First-principles data

| compound | space group | case | theory | remark | result |
|---|---|---|---|---|---|
| triclinic Sc₄TeS₃Se | P1̄, triclinic | - | MACE-MPA-0 (machine-learned potential) | - | S-wave velocity of the polycrystalline material 3.095 km s⁻¹; elastic Debye temperature θ_D 366.5 K |
| monoclinic copper indium gallium oxide (Cu₄In₃GaO₈) | P2/m, monoclinic | substitutional N impurity at the O site (N_O) (site 3 of 4), substituted fraction x = 1/16 | SevenNet-l3i5 (machine-learned potential) | - | energy of substitution 3.53 eV |
| monoclinic cobalt platinum germanide (CoPt₂Ge₄) | C2/m, monoclinic | - | r²SCAN | - | average volume per atom 16.0 Å3/atom |
| orthorhombic hafnium tin oxide (HfSn₃O₈) | Immm, orthorhombic | neutral Sn vacancy (V_Sn) (site 2 of 2), 24-atom supercell | HSE | doubtful | computed largest energy gap near the Fermi level 1.426 eV |